## RuFe6 (space group C2/m), +3% uniaxial strain along [010], other dimensions held
PET-OMat-S (machine-learned potential) results
elastic strain energy: 8.222 meV atom⁻¹
σ_uniaxial (tensile > 0): 7.252 GPa

## W₂TaN₃ (space group P6̄m2, no. 187), under biaxial strain of -1% in the (0001) plane
PET-OMAD-S (machine-learned potential) results
elastic strain energy: 3.558 meV atom⁻¹
average in-plane stress (tensile positive): -5.651 GPa

## MoWS₄, 2D sheet, in-plane uniaxial ε = +1.5%, ⊥ shortest lattice translation, other dimensions kept constant
PBEsol results
elastic strain energy: 2.679 meV atom⁻¹
in-plane uniaxial stress (+ tensile, − compressive): 2.022 N/m

## β-Ga₂O₃ (space group C2/m, no. 12), +2% strain along the [010] axis, no transverse cell relaxation
GFN1-xTB (tight binding) results
elastic strain energy: 2.950 meV atom⁻¹
σ_uniaxial (tensile > 0): 4.148 GPa